Computed values

Within r2SCAN+rVV10, cubic cesium strontium chloride (No. 221) (remark: without LO-TO splitting) is found to have a top zone-centre optical mode of 258 cm⁻¹.

Within r2SCAN, RaC4O4 (No. 88) (remark: without LO-TO splitting) is found to have a top zone-centre optical mode of 1814 cm⁻¹.